diamond (C), substitutional nickel, charge -2, spin 1, about C3v symmetry, nucleus: C with 3 C at 1.48 Å and 1 Ni at 1.77 Å, 1.77 Å from the atom with the most spin
functional: PBEsol on HSE06 geometries
isotropic ¹³C hyperfine coupling constant: -4.88 MHz
¹³C anisotropic hyperfine parameter b (A∥ = a + 2b): 0.76 MHz
Voronoi spin population of the atom: 0.021 electrons

4H-SiC, molybdenum on the silicon site, 4H polytype, charge +1, spin 1/2, on the quasi-cubic site of Si, about Cs symmetry, nucleus: C with 3 Si at 1.88 to 1.92 Å and 1 Mo at 1.97 Å, 1.97 Å from the atom with the most spin
functional: PBEsol on HSE06 geometries
remark: a mean over unlike nuclei or directions
isotropic ¹³C hyperfine coupling constant: -10.3 MHz
¹³C anisotropic hyperfine parameter b (A∥ = a + 2b): 1.22 MHz
Voronoi spin population of the atom: 0.019 electrons